With DFT (LDA), we obtain for a neutral La vacancy (10-fold site) in La8Ge5Bi (I-4) (28-atom cell, from the pure elements) (remark: doubtful: it includes the strain energy of another functional's geometry) a defect formation energy of 2.94 eV.

With DFT-r2SCAN, we obtain for a neutral Zn vacancy (site 2 of 6) in Zn6SeTe5 (Pm) (24-atom cell, from the pure elements) a defect formation energy of 2.70 eV.

With DFT-PBEsol, we obtain for a neutral missing barium atom (12-fold site) in barium tin oxide (Ba₃SnO) (No. 74) (30-atom supercell, elemental reference states) a defect formation energy of 1.78 eV.

Calculations on a neutral Ge vacancy (site 1 of 2) in RbKZnGe (Amm2) (32-atom cell, from the pure elements) with DFT-r2SCAN yield a defect formation energy of 2.24 eV.

Calculations on a neutral missing lithium atom in lithium silver chloride (LiAgCl₂) (No. 122) (32-atom supercell, elemental reference states) with r2SCAN+D3(BJ) yield a defect formation energy of 4.35 eV.

Calculations on a neutral lead-on-zirconium antisite (17-fold site) in zirconium lead oxide (Zr₅Pb₃O) (No. 193) (36-atom supercell, elemental reference states) with WC (remark: doubtful: it includes the strain energy of another functional's geometry) yield a defect formation energy of 2.06 eV.

With PET-OMat-S (machine-learned potential), we obtain for a neutral missing germanium atom (site 2 of 3) in zirconium nickel germanide (ZrNi₆Ge₆) (No. 162) (39-atom supercell, elemental reference states) a defect formation energy of 1.12 eV.

Calculations on a neutral sodium-on-tantalum antisite in sodium barium tantalum oxide (NaBaTa₂O₆) (No. 65) (30-atom supercell, elemental reference states) with r2SCAN+D3(BJ) (remark: doubtful: it includes the strain energy of another functional's geometry) yield a defect formation energy of 4.08 eV.

Calculations on a neutral missing arsenic atom (site 3 of 6) in Al₃In₄As₆Sb (No. 8) (42-atom supercell, elemental reference states) with DFT-PBEsol (remark: doubtful) yield a defect formation energy of 2.27 eV.

Calculations on a neutral scandium-on-platinum antisite in Sc₄Pt₂AgCu intermetallic (No. 166) (32-atom supercell, elemental reference states) with DFT-HSE06 (remark: doubtful: it includes the strain energy of another functional's geometry) yield a defect formation energy of 4.01 eV.

Calculations on a neutral native phosphorus interstitial in yttrium iridium phosphide (Y₂Ir₅P₂) (No. 123) (36-atom supercell, elemental reference states) with DFT-r2SCAN yield a defect formation energy of 3.50 eV.

With DFT-PBEsol, we obtain for a neutral Fe-on-Ga antisite (next to 4 Fe and 8 Rh) in FeRh4AuGa2 (P4/mmm) (32-atom cell, from the pure elements) a defect formation energy of 1.69 eV.

Calculations on a neutral Cu interstitial in In7P3As4 (Imm2) (28-atom cell, from the pure elements) with DFT (LDA) (remark: doubtful: it includes the strain energy of another functional's geometry) yield a defect formation energy of 1.30 eV.

Calculations on neutral interstitial oxygen in Pt₉CuSn₂ intermetallic (No. 123) (24-atom supercell, elemental reference states) with DFT-HSE06 (remark: doubtful: it includes the strain energy of another functional's geometry) yield a defect formation energy of 1.92 eV.

Calculations on a neutral aluminum-on-chromium antisite in CrAl₇ intermetallic (No. 225) (32-atom supercell, Al-rich conditions) with DFT-PBEsol (remark: doubtful) yield a defect formation energy of -0.10 eV.

With DFT-HSE06, we obtain for a neutral bismuth-on-palladium antisite (site 1 of 3) in Pd₈In₂Bi intermetallic (No. 123) (33-atom supercell, elemental reference states) (remark: doubtful: it includes the strain energy of another functional's geometry) a defect formation energy of 0.76 eV.

Calculations on neutral interstitial lithium in TeSe₂ (No. 5) (24-atom supercell, Te-rich conditions) with optB88-vdW (remark: doubtful: it includes the strain energy of another functional's geometry) yield a defect formation energy of -0.80 eV.

With DFT-PBEsol, we obtain for a neutral Ag vacancy in CaAg4P2 (P42/mnm) (28-atom cell, from the pure elements) a defect formation energy of 0.47 eV.

With DFT-HSE06, we obtain for a neutral missing selenium atom (next to 4 Pb and 2 Sn) in lead tin selenide (PbSnSe₂) (No. 2) (32-atom supercell, elemental reference states) (remark: doubtful) a defect formation energy of 2.36 eV.

With MACE-MPA-0 (machine-learned potential), we obtain for a neutral native lanthanum interstitial in calcium lanthanum telluride (CaLa₃Te₄) (No. 194) (64-atom supercell, elemental reference states) a defect formation energy of 1.85 eV.

Calculations on a neutral missing bismuth atom in platinum bismuth selenide (PtBi₂Se) (No. 166) (28-atom supercell, elemental reference states) with DFT-PBEsol yield a defect formation energy of 1.95 eV.

With DFT-r2SCAN, we obtain for a neutral missing gold atom in AuSrSbSe₃ (No. 11) (24-atom supercell, elemental reference states) a defect formation energy of 0.57 eV.

With DFT (LDA), we obtain for a neutral missing iridium atom (site 1 of 3) in Ir₄Y₂Ge₃Si (No. 115) (30-atom supercell, elemental reference states) (remark: doubtful: it includes the strain energy of another functional's geometry) a defect formation energy of 1.58 eV.

Calculations on a neutral C interstitial in HfAuAg (I4mm) (27-atom cell, from the pure elements) with r2SCAN+SOC (remark: doubtful: it includes the strain energy of another functional's geometry) yield a defect formation energy of 1.93 eV.

Calculations on a neutral Ta-on-Nb antisite (site 2 of 2) in VTaNbC3 (P3m1) (48-atom cell, from the pure elements) with DFT-PBEsol yield a defect formation energy of -0.13 eV.

With GAM, we obtain for a neutral Ba vacancy (9-fold site) in Ba3Ru2O7 (I4/mmm) (24-atom cell, from the pure elements) (remark: doubtful: it includes the strain energy of another functional's geometry) a defect formation energy of 4.37 eV.

Calculations on a neutral missing tin atom (next to 6 Se) in SnPbSSe (No. 160) (32-atom supercell, elemental reference states) with DFT-r2SCAN (remark: doubtful: it includes the strain energy of another functional's geometry) yield a defect formation energy of 0.76 eV.

With DFT-r2SCAN, we obtain for a neutral missing indium atom (site 2 of 4) in AlIn₂PSb₂ (No. 156) (48-atom supercell, elemental reference states) a defect formation energy of 2.79 eV.

With MACE-MPA-0 (machine-learned potential), we obtain for a neutral Pt vacancy (site 2 of 5) in Pt5Se9Te (P1) (30-atom cell, from the pure elements) (remark: doubtful: it includes the strain energy of another functional's geometry) a defect formation energy of 2.06 eV.

Calculations on a neutral cobalt-on-silicon antisite (site 4 of 4) in cobalt nickel silicide (Co₃NiSi₈) (No. 12) (36-atom supercell, elemental reference states) with TM (remark: doubtful: it includes the strain energy of another functional's geometry) yield a defect formation energy of 1.46 eV.

Calculations on a neutral native platinum interstitial in Sr₈PtBi₅ intermetallic (No. 82) (28-atom supercell, elemental reference states) with r2SCAN+SOC (remark: doubtful: it includes the strain energy of another functional's geometry) yield a defect formation energy of 0.01 eV.

Calculations on a neutral rhodium-on-zinc antisite in MoRh₂Zn intermetallic (No. 123) (32-atom supercell, elemental reference states) with DFT-PBEsol yield a defect formation energy of 1.69 eV.